DFT results

* a-SiO2, surface OH number density = 4.1 per nm², etch step (*O)2Si(OH)2 + HF(g) → (*O)SiF(OH)2 + *OH (HF breaking the Si-O back bond, with a neighbouring group of the surface as the proton's relay), Si site, starting Si-O bonds (Å): 1.60, 1.63, 1.64, 1.64, cell 1.45 nm²: r2SCAN+rVV10 (remark: one patch of a glass that a learned potential made; one site of one small amorphous model; the surface is metastable, as it has a lower form) silicon-fluorine distance in the transition-state geometry, for the bond that forms 1.62 Å, O-H distance at the transition state (a bond that the reaction forms, shorter of two) 1.01 Å, O-H distance at the transition state (a bond that the reaction forms, longer of two) 2.88 Å, interatomic F-H distance in the activated complex (bond cleaved by the reaction) 1.57 Å, interatomic O-H distance in the activated complex (bond cleaved by the reaction) 0.98 Å, interatomic Si-O distance in the activated complex (bond cleaved by the reaction) 2.71 Å
* Si(100)(2×1) with two Cl atoms per dimer (one on each Si), etch step (*Si)2(*SiCl)Si• + NF3(g) → (*Si)2(*SiCl)SiF + NF2(g) (the dangling bond taking F from NF3), 1.18 nm² supercell: r2SCAN+rVV10 Si-F distance at the transition state (a bond that the reaction forms) 2.50 Å, fluorine–nitrogen separation in the transition state for the bond that breaks 1.54 Å, ν_imag(TS) (lower bound) 405 1/cm